* θ-aluminum oxide, Hᵢ-Mg_Al associate, charge -1, spin 1/2, on the Al site with 6 O at a mean 1.93 Å, about C1 symmetry, nucleus: O with 3 Al at 1.78 to 1.87 Å, 2.25 Å from the atom with the most spin: PBEsol on HSE06 geometries (remark: this charge is never the stable one) a_iso(¹⁷O) -41.4 MHz, anisotropic ¹⁷O hyperfine coupling constant b (A∥ = a + 2b) -6.82 MHz, ¹⁷O quadrupole coupling constant 2.76 MHz, atomic spin population (Voronoi partitioning) 0.042 electrons
* the reaction CH4* → CH3* + H* on Al/Co-terminated CoAl(110) precovered with 7.7 CH3 per nm², 0.91 nm² cell: r2SCAN+rVV10//rev-vdW-DF2 (remark: the same calculation in rev-vdW-DF2 missed its lab check on clean surfaces' barriers; the barrier may be too high, as the path starts above the reactants' lowest state; the program warned about an electronic state; the slab's lower magnetic state isn't used) forward activation barrier from the adsorbed reactant 1.30 eV, ETS relative to the gas-phase reactant 1.15 eV, ΔΔE_TS (covered − clean, each vs. gas phase) 0.77 eV
* a-InGaZnO (In:Ga:Zn = 2:3:1), O atom (neighbours Ga at 1.95 Å (which has 4 O), In at 2.09 Å (4 O), In at 2.26 Å (5 O), In at 2.43 Å (6 O); 2.96 Å from the defect) at an O vacancy holding one H (charge +1; as H on metal; the missing O was bonded to 2 In and 2 Ga; nearest metals Ga at 1.9 Å, In at 2.3 Å, Ga at 2.5 Å, In at 2.8 Å and Ga at 3.6 Å): LAK ΔSCF on r2SCAN geometries (remark: not checked against measurements; a learned potential made the glass; without the cell's charged background, about 0.2 eV higher per unit of positive charge) O 1s core-level binding energy shift relative to the O average in the defect-free film 0.70 eV
* WOCl4 adsorbed on Si-terminated tetragonal WSi2(112) precovered with 12.1 O per nm², 1.24 nm² cell: rev-vdW-DF2 (remark: the surface itself rearranges; it may split as it lands; may include a further rebuilding of the surface) nearest surface Si distance from adsorbate Cl 2.30 Å, nearest surface Si distance from adsorbate O 1.76 Å, maximum W–Cl bond distance in the adsorbate 2.60 Å, intra-adsorbate W–O bond length 1.80 Å
* 4H-silicon carbide (P6₃mc), pair made of a vanadium-on-Si substitution and a Cl-on-C substitution, 4H polytype, charge +3, spin 1/2, on the quasi-cubic site of C and the quasi-cubic site of Si, about Cs symmetry, nucleus: Cl with 3 Si at 2.30 to 2.31 Å and 1 V at 2.47 Å, part of the defect, 2.47 Å from the atom with the most spin: DD-PBE0 on HSE06 geometries ³⁵Cl quadrupole coupling constant 2.91 MHz, atomic spin population (Voronoi partitioning) 0.006 electrons
* the reaction AlH2(hfac)* → AlH(hfac)* + H* on Al/Cu-terminated θ-CuAl2(101), hfac: hexafluoroacetylacetonate: rev-vdW-DF2 (remark: this method puts whole depositions too far uphill) reaction energy with each species adsorbed separately -0.33 eV
* α-cristobalite SiO2(101) with 4.9 single silanols per nm², etch step (*O)SiF(CH3)2 + HCl(g) → *OH + SiClF(CH3)2(g) (HCl breaking the last Si-O back bond), 1.63 nm² cell: transition-state theory on HSE06-D3(BJ)//r2SCAN+rVV10 with a ωB97M-V cluster correction (remark: r2SCAN+rVV10 missed its lab check on barriers) base-10 logarithm of the reaction rate in s⁻¹ per unoccupied site, starting from the gaseous reactant at 1 Torr and 25 °C -13.7, base-10 logarithm of the reaction rate in s⁻¹ per unoccupied site, starting from the gaseous reactant at 1 Torr and 250 °C -6.7, base-10 logarithm of the reaction rate in s⁻¹ per unoccupied site, starting from the gaseous reactant at 1 Torr and 600 °C -2.9, log₁₀[k(25 °C)/s⁻¹] for reaction from the adsorbed complex -10.2, log₁₀[k(250 °C)/s⁻¹] for reaction from the adsorbed complex -0.6, log₁₀[k(600 °C)/s⁻¹] for reaction from the adsorbed complex 4.4
* HfBr adsorbate on the Hf/N-terminated HfN(100) facet: optB88-vdW//rev-vdW-DF2 (remark: the same calculation in rev-vdW-DF2 missed its lab check) formation energy referenced to solid Hf and gas-phase HBr and H₂ -1.04 eV
* gaseous Co(MeCp)(CO)2, name: dicarbonyl(methylcyclopentadienyl)cobalt: binary-encounter-Bethe (BEB) theory on G0W0 levels//ωB97X-D3(BJ) (remark: not checked against measurements) ionization rate constant Kiz for Maxwellian electrons at Te = 2 eV 9e-16 m³/s, ionization rate constant Kiz for Maxwellian electrons at Te = 3 eV 5.5e-15 m³/s, ionization rate constant Kiz for Maxwellian electrons at Te = 5 eV 3.1e-14 m³/s, ionization rate constant Kiz for Maxwellian electrons at Te = 10 eV 1.6e-13 m³/s
* Rh(CH₂CHCH₂)(CO)₂ adsorbed on a MnP-type RhSi(011) slab (axes b < a < c), Si-terminated and precovered with 7.6 Cl per nm², A = 1.58 nm²: rev-vdW-DF2 (remark: the layer rearranges into a higher form than its reference, and a lower one may exist) nearest surface Si distance from adsorbate Rh 2.36 Å, shortest bond from adsorbate Rh to surface Rh 2.74 Å, nearest surface Si distance from adsorbate C 1.92 Å, nearest surface Rh distance from adsorbate C 2.07 Å, maximum Rh–C bond distance in the adsorbate 2.36 Å, max. C-C bond length (adsorbate) 1.49 Å
* HfO₂(001) (monoclinic, clean surface), surface Hf atom (bonded to 5 O and H, and to C of the adsorbate; 0.8 Å below the adsorbate-free surface's top heavy atom) beside intact adsorbed AlEt3, adsorbed at a surface density of 0.95 × 10¹⁴ per cm²: PBEsol ΔSCF on r2SCAN+rVV10 geometries (remark: its lab check passed, but had no case like this; the surface is metastable, as it has a lower form; at best metastable, as a reacted form is lower; less sure for a transition metal in a compound) Hf 4f7/2 binding energy shift relative to the substrate peak 0.05 eV
* BaTiO₃ in the perovskite structure with 6 La and 6 Al substituting for Ba and Ti, respectively, per 8 f.u., one quasi-random cell, stress-free, space group Ama2, pseudocubic axes a ≤ b ≤ c: r2SCAN+rVV10 (remark: not checked against measurements) a 3.833 Å, b-axis length 3.838 Å, length of lattice vector c 3.838 Å, cell volume per formula unit 56.47 Å3, mean interoctahedral B–X–B bond angle 172.8 deg, maximum lattice angle deviation from 90° 0.1 deg
* zinc oxide, P_O, spin magnetic moments of 1 and 0 μB in charge states 0 and -1, respectively: r2SCAN configuration-coordinate difference ΔQ between the q = 0 and q = -1 equilibrium geometries 2.36 amu^½ Å, largest atomic displacement between the 0 and -1 charge states 0.11 Å
* reaction Ni(iPr-amd)2* → Ni(iPr-amd)* + iPr-amd* on Al/Ni-terminated NiAl(110) precovered with 1.8 CH3CH(CH2)CH3 per nm², 1.64 nm² cell, iPr-amd: N,N'-diisopropylacetamidinate: RPBE//rev-vdW-DF2 (remark: the barrier may be far too high, as the path may not begin at the reactant's lowest pose; the surface itself rearranges; the layer rearranges into a higher form than its reference, and a lower one may exist; the clean surface was searched harder than the layer; it binds differently on the clean surface) ΔΔE_TS (covered − clean, each vs. gas phase) 2.50 eV
* amorphous Ga-Zn oxide (Ga:Zn = 2:1), O atom (bonded to 2 Ga and 2 Zn; 3.72 Å from the defect) at an O vacancy with one H 3.5 Å away (charge -1; as H on metal; the missing O was bonded to 2 Ga and 1 Zn; the metals nearest to the vacant site are Ga at 1.3 Å, Ga at 1.8 Å, Zn at 2.1 Å, Ga at 3.2 Å and Ga at 3.5 Å): HSE06 on r2SCAN geometries (remark: such values missed their lab check; a learned potential made the glass; metals trap two of the electrons) C_Q (e²qQ/h) of ¹⁷O 5.63 MHz
* YAl₃N₄ (Cm), Sr_Y, alloy with an ordered atomic arrangement: DD-RSH-CAM (remark: this method missed its lab check on levels) 300 K emission peak width (FWHM) for capture of a CBM electron by the 0 charge state 0.62 eV